Simulation summary

We ran harmonic transition-state theory on rev-vdW-DF2 on the reaction CO2* → CO* + O* on Mo(321) precovered with 9.0 CO per nm² (1.11 nm² cell) (remark: this method missed its lab check on clean surfaces' barriers; the layer has a lower arrangement that the search missed; the barrier may be far too high, as the path may not begin at the reactant's lowest pose; the layer rearranges into a higher form than its reference, and a lower one may exist; the search may have missed a lower arrangement of the layer; any barrier to entering the layer is left out) and found that its log10 of the reactive uptake coefficient at 300 °C, excluding site blocking by the layer is -0.1.
When the protonolysis reaction SiCl(CH₃)(NH₂)₂(g) + NH₃(g) → SiCl(NH₂)₃(g) + CH₄(g) is calculated with ωB97M-V//ωB97X-D3(BJ), the ratio of the Eckart tunneling-corrected to the uncorrected rate constant for the highest TS at 100 °C is 6.5, the ratio of the Eckart tunneling-corrected to the uncorrected rate constant for the highest TS at 200 °C is 2.7, the ratio of the Eckart tunneling-corrected to the uncorrected rate constant for the highest TS at 300 °C is 1.9 and the ratio of the Eckart tunneling-corrected to the uncorrected rate constant for the highest TS at 400 °C is 1.6.